crystal	space group	system	functional	remark	energy of substitution [eV]
tetragonal Sr2NbO4	I4/mmm, tetragonal	substitutional zirconium on the niobium site (Zr_Nb), 1 in 5	BEEF-vdW	doubtful: it includes the strain energy of another functional's geometry	-2.29